## amorphous SiO2 functionalized with Si-CH3 at 4.1 groups per nm², etch step (*O)2Si(CH3)2 + HF(g) + HF(g) → (*O)SiF(CH3)2 + *OH + HF(g) (HF breaking the Si-O back bond, with a second HF as the proton's relay), at the silicon atom that originally has 1.64 and 1.65 Å Si-O bonds and 1.84 and 1.85 Å Si-C bonds, losing the 1.65 Å bond, 1.45 nm² per cell
HSE06-D3(BJ)//r2SCAN+rVV10 with a ωB97M-V cluster correction results
remark: not checked against measurements; one patch of a glass that a learned potential made; one site of one small amorphous model
coadsorption energy E_coads of both reactant molecules (negative = bound): -0.83 eV